Calculated properties

Within HSE06, VRhGe [F-43m] is found to have a wavenumber of the lowest-lying optical phonon at the Brillouin zone centre (negative if imaginary) of 228.6 cm⁻¹.
Within r2SCAN+D3(BJ), Ga8TeSe7 [P3m1] (+1.5% uniaxial strain along [11-20]) is found to have a wavenumber of the lowest-lying optical phonon at the Brillouin zone centre (negative if imaginary) of 11.24 cm⁻¹.
Within PBEsol, Be2 F5 Rb1 [C2] (under +2.25% shear between [001] and [010]) is found to have a wavenumber of the lowest-lying optical phonon at the Brillouin zone centre (negative if imaginary) of 46.04 cm⁻¹, an average high-frequency dielectric constant of 1.883 and a mean long-wavelength refractive index of 1.372. When unstrained Be2 F5 Rb1 (phase not stated) is measured, the refractive index is 1.332 (mean index).
Within rVV10, molybdenum ditelluride [P-6m2] is found to have a wavenumber of the lowest-lying optical phonon at the Brillouin zone centre (negative if imaginary) of 108.2 cm⁻¹.
As2 Ga3 In1 Sb2 [Amm2] was studied in PET-OMAD-S (machine-learned potential), where its wavenumber of the lowest-lying optical phonon at the Brillouin zone centre (negative if imaginary) equals 40.56 cm⁻¹.
Within PBEsol, CdZn3O4 [P-4m2] (+1% uniaxial strain along [001], other dimensions held) is found to have a wavenumber of the lowest-lying optical phonon at the Brillouin zone centre (negative if imaginary) of 64.47 cm⁻¹.
Within r2SCAN, Ni2 Si2 Sr1 [I4/mmm] is found to have a wavenumber of the lowest-lying optical phonon at the Brillouin zone centre (negative if imaginary) of 118.7 cm⁻¹.
rhombohedral BTO was studied in r2SCAN, where its wavenumber of the lowest-lying optical phonon at the Brillouin zone centre (negative if imaginary) equals 170.3 cm⁻¹.
Within PBEsol, C1 N2 O2 Y2 [P-3m1] (under +2.25% shear between [11-20] and [1-100]) is found to have a wavenumber of the lowest-lying optical phonon at the Brillouin zone centre (negative if imaginary) of 119.9 cm⁻¹, an average high-frequency dielectric constant of 4.123 and a mean long-wavelength refractive index of 2.031.
Within PBEsol, WMoVCrC2 [P4mm] is found to have a wavenumber of the lowest-lying optical phonon at the Brillouin zone centre (negative if imaginary) of 124.6 cm⁻¹.
Hf5 Zn1 [P-62m] was studied in PBEsol, where its wavenumber of the lowest-lying optical phonon at the Brillouin zone centre (negative if imaginary) equals 67.69 cm⁻¹.
Within HSE12s, SrZnSi [P63/mmc] is found to have a wavenumber of the lowest-lying optical phonon at the Brillouin zone centre (negative if imaginary) of 90.40 cm⁻¹.